Computed values

According to DFT-PBEsol, As substituting for Se in Cd2SSe (R3m) (under +0.5% of biaxial strain in the (0001) plane ({111} on the underlying cubic axes), 14.3% As) (remark: doubtful: the moment doesn't fit the electron count, so bands are partly filled on this k-mesh) has a net spin magnetic moment per cell of 0.740 μB and a highest spin magnetic moment among all atomic sites of 0.139 μB.